Crystal & Symmetry & Method & E_form [eV per atom] \\
\hline
InGaAsSb & Pmm2 & PET-OMat-S (machine-learned potential) & -0.17 \\